First-principles data

At the PBEsol level, monoclinic Al6NiTi (space group C2) (uniaxial [100] strain of -0.8%) shows a volume of 14.7 A^3/atom.